First-principles data

Calculations on rhombohedral Tb-Fe-Ni compound Tb₃Fe₂Ni₇ [R3̄m] with r2SCAN yield an incompressibility of 134 GPa.
Calculations on perovskite CdVO3 [Pnma] with r2SCAN+U yield an incompressibility of 200 GPa.
Calculations on tetragonal TcRb₂Br₄Cl₂ [I4/mmm] with r2SCAN+rVV10 yield an incompressibility of 18 GPa.
Calculations on monoclinic Gd₂HfN₃ (gadolinium hafnium nitride) [C2/m] with r2SCAN yield an incompressibility of 196 GPa.
Calculations on ZrIr7 [Fm-3m] with r2SCAN yield an incompressibility of 330 GPa.
With PBEsol, we obtain for cubic Mn-Fe-Al compound MnFe₃Al₄ [Im3̄m] an incompressibility of 178 GPa.
With r2SCAN+rVV10, we obtain for Ga8As7N [F-43m] an incompressibility of 80 GPa.
Calculations on Fe3Ni2N [P4132] with r2SCAN yield an incompressibility of 214 GPa.
Calculations on monoclinic BaC₂O₂N₄·3H₂O [P2₁/c] with r2SCAN+rVV10 yield an incompressibility of 33 GPa.
With r2SCAN, we obtain for triclinic Ca₁₂V₇WO₃₂ (calcium vanadium tungsten oxide) [P1] an incompressibility of 86 GPa.
With r2SCAN, we obtain for orthorhombic AcHf₂N₃ (actinium hafnium nitride) [Immm] an incompressibility of 188 GPa.
Calculations on trigonal Ga₂SeS [P3̄m1] with r2SCAN+D4 yield an incompressibility of 33 GPa.
Calculations on tetragonal Y-Sc-Pd-Sn compound Y₇ScPd₄₀Sn₈ [I4/mmm] with r2SCAN yield an incompressibility of 137 GPa.
Calculations on cubic NdB₆ (neodymium boride) [Pm3̄m] with r2SCAN yield an incompressibility of 182 GPa. In the lab, it shows a bulk modulus of 205 GPa (200 K, from elastic constants).
Calculations on CaIn2Sb2 [P63/mmc] with r2SCAN+rVV10 yield an incompressibility of 44 GPa.
Calculations on Nb5Ga3B [P63/mcm] with r2SCAN yield an incompressibility of 185 GPa.
Calculations on orthorhombic Ba₈Sr₂₃NiO₃₂ (barium strontium nickel oxide) [Pmmm] with r2SCAN yield an incompressibility of 85 GPa.
With r2SCAN, we obtain for tetragonal Li₄CoH₅ (lithium cobalt hydride) [I4/m] an incompressibility of 50 GPa.
Calculations on orthorhombic Ta-W-Ni compound TaWNi₆ [Pmm2] with r2SCAN yield an incompressibility of 258 GPa.
Calculations on triclinic Ti₅Mn₃Y₃Ca₅O₂₄ [P1] with r2SCAN+U yield an incompressibility of 174 GPa.
With PBEsol, we obtain for hexagonal Ti₂CdC (titanium cadmium carbide) [P6₃/mmc] an incompressibility of 127 GPa.
With r2SCAN+rVV10, we obtain for monoclinic Ta₄Pd₃Te₁₆ (tantalum palladium telluride) [C2/m] an incompressibility of 37 GPa.
With r2SCAN, we obtain for Hf2Ni3Cu4 [C2/m] an incompressibility of 179 GPa.
Calculations on spinel CuRh2S4 [Fd-3m] with r2SCAN+rVV10 yield an incompressibility of 126 GPa.